Calculated properties

formula & symmetry & system & method & result \\
\hline
orthorhombic Mg3Sb2As2P2 & Cmm2, No. 35 & SL with (m, n) = (1, 1) & PET-OMAD-S (machine-learned potential) & Debye temperature (elastic) 179.8 K \\
Cd2AsI & - & nanosheet, bilayer, 180° twist, I on top of As & PET-OMat-S+D3(BJ) (machine-learned potential) & binding energy per unit area between the two layers 0.192 J m-2 \\